r2SCAN gives an O atom (bonded to 3 Ga; 3.38 Å from the defect) at interstitial H (charge -1; as H on metal; nearest metals Ga at 1.6 Å, Zn at 2.0 Å, Zn at 2.4 Å, Ga at 3.1 Å and Zn at 3.1 Å) in non-crystalline InGaZnO4 formed by cooling at 3 kelvin per picosecond (remark: such values missed their lab check; a learned potential made the glass; usually not the lowest form at this charge) a ¹⁷O QCC (C_Q) of 5.50 MHz and an electric-field-gradient (EFG) asymmetry η of 0.67.